Computed values

β-silver gallium oxide was studied in r²SCAN, where its energy harvesting figure of merit in the optimum orientation equals 8.1 GPa.

Within r²SCAN, BiO2 (Pmc21) is found to have an energy harvesting figure of merit in the optimum orientation of 0.8 GPa.

Within r2SCAN+rVV10 and r2SCAN, HgAsP (P3m1) is found to have an energy harvesting figure of merit in the optimum orientation of 0.18 GPa.

Ba2TeO5 (C2, No. 5) was studied in r²SCAN, where its energy harvesting figure of merit in the optimum orientation equals 6.3 GPa.

K2SmP2S7 (C2) was studied in r2SCAN+rVV10 and r2SCAN, where its energy harvesting figure of merit in the optimum orientation equals 0.11 GPa.

Within r2SCAN+rVV10 and r2SCAN, (H3O)Al(H5O2)F5·2H2O (Pc, No. 7) is found to have an energy harvesting figure of merit in the optimum orientation of 0.44 GPa.

SrB5O7F3 (Cmc21) was studied in r²SCAN, where its energy harvesting figure of merit in the optimum orientation equals 1.0 GPa.

Within r2SCAN+rVV10 and r2SCAN, SrCaAuBi (F-43m, No. 216) is found to have an energy harvesting figure of merit in the optimum orientation of 0.01 GPa.

tellurium dioxide (TeO2) (Ima2, No. 46) was studied in r²SCAN, where its energy harvesting figure of merit in the optimum orientation equals 10.0 GPa.

TlMnAs3S6 (P31c) was studied in r2SCAN and PBEsol+U, where its energy harvesting figure of merit in the optimum orientation equals 0.14 GPa.